Calculated properties

* W9Mo2Si16 (P1), near configuration: r2SCAN (remark: doubtful) pairwise interaction energy ΔE_int (positive = repulsive) -1.833 eV
* Ga15Al9Se12P2S10 (Cm), near configuration: LDA (remark: doubtful: it includes the strain energy of another functional's geometry) pairwise interaction energy ΔE_int (positive = repulsive) -0.971 eV
* GaAl5GeBN8 (Fmm2), far pair: HSE06 (remark: doubtful: it includes the strain energy of another functional's geometry) pairwise interaction energy ΔE_int (positive = repulsive) -1.194 eV
* Mg7PTe8 (Cm), distant pair: LDA pairwise interaction energy ΔE_int (positive = repulsive) -0.426 eV
* Pd3Nb6S16Br2 (P1), distant pair: optB88-vdW (remark: doubtful: it includes the strain energy of another functional's geometry) pairwise interaction energy ΔE_int (positive = repulsive) -0.243 eV
* WTiMo2Se7S (P1), far pair: TM (remark: doubtful: it includes the strain energy of another functional's geometry) pairwise interaction energy ΔE_int (positive = repulsive) 0.094 eV
* YHf5In8 (Cm), intermediate defect pair: HSE06 (remark: doubtful: it includes the strain energy of another functional's geometry) pairwise interaction energy ΔE_int (positive = repulsive) -0.193 eV
* Zr2ZnPd8Ag (I4mm), far pair: r2SCAN (remark: doubtful: the result may have an error that comes from the set-up or the analysis) pairwise interaction energy ΔE_int (positive = repulsive) -0.778 eV
* Sc3Al3SiN5 (Cm), near configuration: r2SCAN (remark: doubtful: it includes the strain energy of another functional's geometry) pairwise interaction energy ΔE_int (positive = repulsive) -5.180 eV
* In7PbO12 (P-1), distant pair: OFR2 (remark: doubtful: it includes the strain energy of another functional's geometry) pairwise interaction energy ΔE_int (positive = repulsive) -0.169 eV
* Ir8SiO15 (P1), intermediate defect pair: r2SCAN (remark: doubtful: it includes the strain energy of another functional's geometry) pairwise interaction energy ΔE_int (positive = repulsive) -0.515 eV
* VAu7Cu8 (C2/m), distant pair: r2SCAN (remark: doubtful) pairwise interaction energy ΔE_int (positive = repulsive) -0.071 eV
* GaPb7S4Te4 (P1), middle pair: GAM (remark: doubtful: it includes the strain energy of another functional's geometry) pairwise interaction energy ΔE_int (positive = repulsive) -0.590 eV
* TaPd11Sn4 (Ama2), distant pair: PET-OMat-S (machine-learned potential) pairwise interaction energy ΔE_int (positive = repulsive) -0.038 eV
* In5GaAl3As9 (P1), distant pair: PBEsol pairwise interaction energy ΔE_int (positive = repulsive) -0.020 eV
* CuMo7N8 (Aem2), intermediate defect pair: SevenNet-l3i5 (machine-learned potential) (remark: doubtful: the cells may differ in a second way, such as a distortion that only some of them made, so their differences needn't come from the stated change) pairwise interaction energy ΔE_int (positive = repulsive) 0.224 eV
* Hf4W2Al5Sn (C2), intermediate defect pair: HSE06 (remark: doubtful: it includes the strain energy of another functional's geometry) pairwise interaction energy ΔE_int (positive = repulsive) -0.063 eV
* Y7AuO12 (P1), near configuration: PBEsol (remark: doubtful: the cell isn't fully relaxed) pairwise interaction energy ΔE_int (positive = repulsive) -1.792 eV
* Nb3W9S16Cl2Te6 (Cm), distant pair: SG4 (remark: doubtful: it includes the strain energy of another functional's geometry) pairwise interaction energy ΔE_int (positive = repulsive) -0.868 eV
* La3Rh18Ga2Si10 (C2), middle pair: PET-MAD-S 1.6 (machine-learned potential) pairwise interaction energy ΔE_int (positive = repulsive) 0.011 eV
* AlGe13C2 (Cm), near configuration: GFN1-xTB (tight binding) (remark: doubtful: it includes the strain energy of another functional's geometry) pairwise interaction energy ΔE_int (positive = repulsive) 0.480 eV
* In4Al7GeP12 (P1), intermediate defect pair: r²SCANh (remark: doubtful: it includes the strain energy of another functional's geometry) pairwise interaction energy ΔE_int (positive = repulsive) -0.251 eV
* MgZn3Sn2SO7 (P1), distant pair: PBEsol (remark: doubtful: the reference from which the result counts may be unsound) pairwise interaction energy ΔE_int (positive = repulsive) -0.382 eV
* YMgZn11 (P1), close pair: vdW-DF (remark: doubtful: it includes the strain energy of another functional's geometry) pairwise interaction energy ΔE_int (positive = repulsive) 0.116 eV
* ScTi7Ni4 (Imma), intermediate defect pair: SG4 (remark: doubtful: it includes the strain energy of another functional's geometry) pairwise interaction energy ΔE_int (positive = repulsive) 0.030 eV
* Nb2Pt2S7Br (Cm), distant pair: r²SCAN+D3(BJ) pairwise interaction energy ΔE_int (positive = repulsive) 0.993 eV
* Bi6O3GeS5 (Cm), distant pair: BEEF-vdW (remark: doubtful: it includes the strain energy of another functional's geometry) pairwise interaction energy ΔE_int (positive = repulsive) -0.850 eV
* Sr4Sn2PO7 (Cm), near configuration: HSE06 (remark: doubtful: it includes the strain energy of another functional's geometry) pairwise interaction energy ΔE_int (positive = repulsive) -4.204 eV
* La6Cu3Zn10In2Ga9 (P2), far pair: PBEsol pairwise interaction energy ΔE_int (positive = repulsive) 0.191 eV
* Ru4BeSn7 (Imma), distant pair: HSE12s (remark: doubtful: it includes the strain energy of another functional's geometry) pairwise interaction energy ΔE_int (positive = repulsive) -0.198 eV
* Yb9Si13Ge2 (R3), distant pair: PBEsol pairwise interaction energy ΔE_int (positive = repulsive) 0.010 eV
* Zn25Fe2Se27 (I-4m2), middle pair: PBEsol (remark: doubtful: the cells may differ in a second way, such as a distortion that only some of them made, so their differences needn't come from the stated change) pairwise interaction energy ΔE_int (positive = repulsive) -0.043 eV